Simulation summary

Sr2Ca2In2N (space group I41/amd), (110) surface plane, 9.1 Å film
functional: GGA-PBEsol
workfunction: 2.61 eV

B2 PdCu (space group Pm-3m), titanium at the copper position, 1 in 16
functional: AM05
DOS within ~0.4 eV of E_F: 0.571 states/eV per atom

Cd3AsCl2Br (space group Pm), neutral interstitial chlorine, 28-atom cell
functional: MS0
calculated widest gap in the density of states around E_F: 0.871 eV
calculated HOMO-LUMO energy gap ΔE_HL: 0.087 eV

MgTaNi2 (space group P4/mmm)
functional: r2SCAN+rVV10
ΔE_f: -0.15 eV per atom

Zr2AuAl2 (space group C2/m), palladium at the gold position, 25% Pd
functional: optB88-vdW
DOS within ~0.4 eV of E_F: 0.691 states/eV per atom

Nb6MoRu (space group I4/mmm), gold at the ruthenium position, 1 in 4
functional: optB88-vdW
DOS within ~0.4 eV of E_F: 0.776 states/eV per atom

Cu2SiS3 (space group Cmc21), In substituting for Si, 1 in 6
functional: r2SCAN+SOC
remark: doubtful: it includes the strain energy of another functional's geometry
substitution energy: 0.44 eV

GeSiC3 (space group Cm), neutral silicon-on-germanium antisite (4-fold site), 30-atom cell
functional: r²SCAN
largest displacement of a host atom: 0.182 angstrom

CsLiMgS2 (space group I-4m2), (100) surface plane, 6.2 Å film
functional: r²SCAN
ionization energy: 4.51 eV

BaMg2Bi2 (space group I4/mmm)
functional: GGA-PBEsol
ΔE_f: -0.64 eV per atom

Ca3Cu2O5 (space group Immm), fluorine at the oxygen position (site 3 of 3), 20% F
functional: SOGGA11
DOS within ~0.4 eV of E_F: 0.191 states/eV per atom

PtCu3 (space group Pm-3m), rhenium at the copper position, 1 in 24
functional: r²SCAN
a-axis length: 3.695 angstrom
average distance from the dopant site to its 12 nearest neighbors: 2.621 angstrom
volumetric strain based on volume per atom: 0.932 %